Computed values

Task: estimate the ωB97M-V/SMD//B3LYP-D4 result for OH⁻-induced splitting of GeH2(OH)-SGeH3 (GeS2 model cluster) at its Ge–S bond under aqueous conditions (3 additional explicit water molecules, 1 M etchant, associative mechanism) (remark: this method missed its lab check).
Answer: Gibbs energy of the reactant complex relative to the separated reactants (25 °C) 6.5 kJ/mol, Gibbs energy of the first transition state relative to the separated reactants (Ge-O forms and H transfer, 25 °C) 40.3 kJ/mol, Gibbs energy of the intermediate relative to the separated reactants (adduct, 25 °C) 10.3 kJ/mol and Gibbs energy of the product complex relative to the separated reactants (25 °C) -8.9 kJ/mol

Q: What does r2SCAN-D4/SMD//B3LYP-D4 give for Si-Ge bond breaking by F⁻(aq) in SiGe modeled as a SiH(GeH3)2-GeH3 cluster (3 additional explicit water molecules, 1 M etchant, associative mechanism) (remark: this method missed its lab check)?
A: The Gibbs energy of the reactant complex relative to the separated reactants (25 °C) is 36.1 kJ/mol, the Gibbs energy of the first transition state relative to the separated reactants (Si-F forms, 25 °C) is 71.3 kJ/mol, the Gibbs energy of the first intermediate relative to the separated reactants (adduct, 25 °C) is 53.1 kJ/mol, the Gibbs energy of the second intermediate relative to the separated reactants (with the bond broken and a new group on the center, 25 °C) is 80.7 kJ/mol, the Gibbs energy of the third transition state relative to the separated reactants (Si-O forms and H transfer, 25 °C) is 89.1 kJ/mol and the Gibbs energy of the product complex relative to the separated reactants (25 °C) is 6.6 kJ/mol.

Task: estimate the PBE0-D3(BJ)/SMD//B3LYP-D4 result for the aqueous cleavage of the Si-O bond of SiF3-OSiH3 (a cluster model of SiO2) by water (helped by H2SO4) (3 further explicit waters, etchant at 1 mol/L, its parts already together, associative path) (remark: this method missed its lab check).
Answer: Gibbs energy of the reactant complex relative to the separated reactants (25 °C) 30.7 kJ/mol, Gibbs energy of the first transition state relative to the separated reactants (Si-O forms, 25 °C) 50.7 kJ/mol, Gibbs energy of the first intermediate relative to the separated reactants (adduct, 25 °C) 30.1 kJ/mol, Gibbs energy of the second intermediate relative to the separated reactants (adduct, 25 °C) 40.9 kJ/mol, Gibbs energy of the third transition state relative to the separated reactants (H transfer, 25 °C) 45.2 kJ/mol and Gibbs energy of the third intermediate relative to the separated reactants (adduct, 25 °C) 39.2 kJ/mol

Task: estimate the ωB97M-V/C-PCM//B3LYP-D4 result for the aqueous cleavage of the Ge-O bond of GeH(GeH3)2-OH (a cluster model of germanium) by HF2⁻ (3 additional explicit water molecules, 1 M etchant, associative mechanism) (remark: this method missed its lab check).
Answer: Gibbs energy of the reactant complex relative to the separated reactants (25 °C) 22.9 kJ/mol, Gibbs energy of the first transition state relative to the separated reactants (Ge-F forms and 2 H transfers, 25 °C) 48.6 kJ/mol, Gibbs energy of the first intermediate relative to the separated reactants (adduct, 25 °C) 34.2 kJ/mol, Gibbs energy of the second transition state relative to the separated reactants (2 H transfers, 25 °C) 54.8 kJ/mol, Gibbs energy of the second intermediate relative to the separated reactants (adduct, 25 °C) 24.9 kJ/mol and Gibbs energy of the product complex relative to the separated reactants (25 °C) 12.0 kJ/mol

Q: What does ωB97M-V/SMD//B3LYP-D4 give for hydrolysis of the Si–N bond in the silicon nitride cluster model Si(OH)3-NH2 by water in aqueous solution (associative mechanism, in pure water, 3 extra water molecules treated explicitly) (remark: this method missed its lab check)?
A: The Gibbs energy of the reactant complex relative to the separated reactants (25 °C) is 9.2 kJ/mol, the Gibbs energy of the first transition state relative to the separated reactants (Si-O forms and 2 H transfers, 25 °C) is 53.9 kJ/mol, the Gibbs energy of the intermediate relative to the separated reactants (adduct, 25 °C) is -8.4 kJ/mol, the Gibbs energy of the second transition state relative to the separated reactants (Si-N breaks, 25 °C) is 4.2 kJ/mol and the Gibbs energy of the product complex relative to the separated reactants (25 °C) is -39.6 kJ/mol.

Q: What does ωB97M-V/SMD//B3LYP-D4 give for H3PO4-assisted hydrolysis of the Si–N bond in the silicon nitride cluster model Si(NH2)3-N(SiH3)2 in aqueous solution (3 additional explicit water molecules, 1 M etchant, associative mechanism) (remark: this method missed its lab check)?
A: The Gibbs energy of the reactant complex relative to the separated reactants (25 °C) is 1.5 kJ/mol, the Gibbs energy of the first transition state relative to the separated reactants (Si-O forms, 25 °C) is 10.6 kJ/mol, the Gibbs energy of the first intermediate relative to the separated reactants (adduct, 25 °C) is -8.5 kJ/mol, the Gibbs energy of the second transition state relative to the separated reactants (2 H transfers, 25 °C) is -0.7 kJ/mol, the Gibbs energy of the second intermediate relative to the separated reactants (adduct, 25 °C) is -58.6 kJ/mol and the Gibbs energy of the third intermediate relative to the separated reactants (adduct, 25 °C) is -37.4 kJ/mol.

Q: What does ωB97M-V/C-PCM//B3LYP-D4 give for NH2O⁻-mediated Si–N bond breaking in the Si(NH2)3-NHSiH3 cluster model of silicon nitride in water (3 additional explicit water molecules, 1 M etchant, associative mechanism) (remark: this method missed its lab check)?
A: The Gibbs energy of the reactant complex relative to the separated reactants (25 °C) is 22.6 kJ/mol, the Gibbs energy of the first transition state relative to the separated reactants (Si-O forms, 25 °C) is 46.9 kJ/mol, the Gibbs energy of the first intermediate relative to the separated reactants (adduct, 25 °C) is 27.1 kJ/mol, the Gibbs energy of the second transition state relative to the separated reactants (H transfer, 25 °C) is 65.6 kJ/mol, the Gibbs energy of the second intermediate relative to the separated reactants (adduct, 25 °C) is 70.3 kJ/mol and the Gibbs energy of the product complex relative to the separated reactants (25 °C) is -0.8 kJ/mol.

Task: estimate the ωB97M-V/C-PCM//B3LYP-D4 result for the aqueous cleavage of the Si-Ge bond of Si(GeH3)(OH)2-GeH3 (a cluster model of SiGe) by two HF (3 further explicit waters, etchant at 1 mol/L, its parts already together, associative path) (remark: this method missed its lab check).
Answer: Gibbs energy of the reactant complex relative to the separated reactants (25 °C) 33.9 kJ/mol, Gibbs energy of the first transition state relative to the separated reactants (Si-F forms, 25 °C) 66.8 kJ/mol, Gibbs energy of the first intermediate relative to the separated reactants (adduct, 25 °C) 57.3 kJ/mol, Gibbs energy of the second transition state relative to the separated reactants (Si-Ge breaks, 25 °C) 72.0 kJ/mol, Gibbs energy of the second intermediate relative to the separated reactants (with the bond broken and a new group on the center, 25 °C) 55.3 kJ/mol and Gibbs energy of the third transition state relative to the separated reactants (2 H transfers, 25 °C) 60.4 kJ/mol

Task: estimate the DLPNO-CCSD(T)/CBS//B3LYP-D4 plus ωB97M-V/SMD solvation result for OH⁻-mediated Si–N bond breaking in the SiF3-NHSiH3 cluster model of silicon nitride in water (3 additional explicit water molecules, 1 M etchant, associative mechanism) (remark: this method missed its lab check).
Answer: Gibbs energy of the reactant complex relative to the separated reactants (25 °C) 5.2 kJ/mol, Gibbs energy of the first transition state relative to the separated reactants (Si-O forms and H transfer, 25 °C) 37.4 kJ/mol, Gibbs energy of the first intermediate relative to the separated reactants (adduct, 25 °C) -71.5 kJ/mol, Gibbs energy of the second transition state relative to the separated reactants (H transfer, 25 °C) -5.1 kJ/mol, Gibbs energy of the second intermediate relative to the separated reactants (adduct, 25 °C) -11.1 kJ/mol and Gibbs energy of the third intermediate relative to the separated reactants (adduct, 25 °C) -37.2 kJ/mol

Q: What does ωB97M-V/SMD//B3LYP-D4 give for the aqueous cleavage of the Si-N bond of Si(NH2)2(OH)-NHSiH3 (a cluster model of silicon nitride) by H2SO4 (3 further explicit waters, etchant at 1 mol/L, its parts already together, associative path) (remark: this method missed its lab check)?
A: The Gibbs energy of the reactant complex relative to the separated reactants (25 °C) is -26.9 kJ/mol, the Gibbs energy of the first transition state relative to the separated reactants (Si-O forms and H transfer, 25 °C) is -17.7 kJ/mol, the Gibbs energy of the first intermediate relative to the separated reactants (adduct, 25 °C) is -79.6 kJ/mol, the Gibbs energy of the second transition state relative to the separated reactants (Si-O forms, 25 °C) is -53.7 kJ/mol, the Gibbs energy of the second intermediate relative to the separated reactants (adduct, 25 °C) is -68.4 kJ/mol and the Gibbs energy of the third transition state relative to the separated reactants (Si-O breaks and H transfer, 25 °C) is -57.1 kJ/mol.

Q: What does PBE0-D3(BJ)/SMD//B3LYP-D4 give for the aqueous cleavage of the Ge-Ge bond of GeH2(GeH3)-GeH3 (a cluster model of germanium) by water (helped by ethylenediamine) (3 extra explicit H2O, [etchant] = 1 M, direct route, no adduct) (remark: this method missed its lab check)?
A: The Gibbs energy of the reactant complex relative to the separated reactants (25 °C) is 20.7 kJ/mol, the Gibbs energy of the intermediate relative to the separated reactants (with the bond broken and a new group on the center, 25 °C) is 100.2 kJ/mol, the Gibbs energy of the second transition state relative to the separated reactants (H transfer, 25 °C) is 120.0 kJ/mol and the Gibbs energy of the product complex relative to the separated reactants (25 °C) is 49.4 kJ/mol.

Task: estimate the ωB97M-V/C-PCM//B3LYP-D4 result for Si-O bond breaking by F⁻(aq) in SiO2 modeled as a Si(OH)3-OSiH3 cluster (no further explicit waters, etchant at 1 mol/L, associative path) (remark: this method missed its lab check; with so few waters the separated reactants lie too high, so the etchant seems too reactive).
Answer: Gibbs energy of the reactant complex relative to the separated reactants (25 °C) -39.7 kJ/mol, Gibbs energy of the first transition state relative to the separated reactants (Si-F forms, 25 °C) -24.2 kJ/mol, Gibbs energy of the intermediate relative to the separated reactants (adduct, 25 °C) -48.8 kJ/mol, Gibbs energy of the second transition state relative to the separated reactants (Si-O breaks, 25 °C) -8.1 kJ/mol and Gibbs energy of the product complex relative to the separated reactants (25 °C) -26.2 kJ/mol

Q: What does ωB97M-V/SMD//B3LYP-D4 give for the aqueous cleavage of the Si-Si bond of Si(OH)-Si at a corner of a ten-atom cage cut from silicon and capped with H, as on a (111) face (a cluster model of silicon) by F⁻ (3 additional explicit water molecules, 1 M etchant, associative mechanism) (remark: this method missed its lab check)?
A: The Gibbs energy of the reactant complex relative to the separated reactants (25 °C) is 18.9 kJ/mol, the Gibbs energy of the first transition state relative to the separated reactants (Si-F forms, 25 °C) is 40.3 kJ/mol, the Gibbs energy of the first intermediate relative to the separated reactants (adduct, 25 °C) is 31.8 kJ/mol, the Gibbs energy of the second intermediate relative to the separated reactants (with the bond broken and a new group on the center, 25 °C) is 45.9 kJ/mol, the Gibbs energy of the third transition state relative to the separated reactants (H transfer, 25 °C) is 64.1 kJ/mol and the Gibbs energy of the product complex relative to the separated reactants (25 °C) is -47.0 kJ/mol.

Q: What does PBE0-D3(BJ)/SMD//B3LYP-D4 give for NH2O⁻-induced Ge–Ge cleavage of GeH2(GeH3)-GeH3 in water (cluster model for Ge) (3 extra explicit H2O, [etchant] = 1 M, direct route, no adduct) (remark: this method missed its lab check)?
A: The Gibbs energy of the reactant complex relative to the separated reactants (25 °C) is 17.3 kJ/mol, the Gibbs energy of the intermediate relative to the separated reactants (with the bond broken and a new group on the center, 25 °C) is 81.3 kJ/mol, the Gibbs energy of the second transition state relative to the separated reactants (H transfer, 25 °C) is 122.0 kJ/mol and the Gibbs energy of the product complex relative to the separated reactants (25 °C) is 51.6 kJ/mol.

Task: estimate the ωB97M-V/SMD//B3LYP-D4 result for Si-Si bond oxidation in an aqueous medium with HO2⁻ as the oxidant (silicon represented by a SiHF2-SiH3 cluster) (reactants plus 3 explicit H2O, etchant conc. 1 M, multistep oxidative route) (remark: this method missed its lab check).
Answer: Gibbs energy of the reactant complex relative to the separated reactants (25 °C) 15.3 kJ/mol, Gibbs energy of the first intermediate relative to the separated reactants (adduct, 25 °C) 3.4 kJ/mol, Gibbs energy of the second transition state relative to the separated reactants (Si-O forms and Si-O breaks, 25 °C) 17.8 kJ/mol, Gibbs energy of the second intermediate relative to the separated reactants (with the bond whole, 25 °C) 3.0 kJ/mol, Gibbs energy of the third intermediate relative to the separated reactants (adduct, 25 °C) -50.8 kJ/mol and Gibbs energy of the fourth transition state relative to the separated reactants (Si-O forms, Si-Si breaks and O-O breaks, 25 °C) -14.6 kJ/mol

Task: estimate the ωB97M-V/C-PCM//B3LYP-D4 result for GeH(SiH3)2-H + OH⁻ (aqueous Ge-H cleavage, SiGe cluster model) (3 extra explicit H2O, [etchant] = 1 M, direct route, no adduct) (remark: this method missed its lab check).
Answer: Gibbs energy of the reactant complex relative to the separated reactants (25 °C) 43.4 kJ/mol, Gibbs energy of the transition state relative to the separated reactants (Ge-O forms, Ge-H breaks and H transfer, 25 °C) 128.1 kJ/mol and Gibbs energy of the product complex relative to the separated reactants (25 °C) 23.0 kJ/mol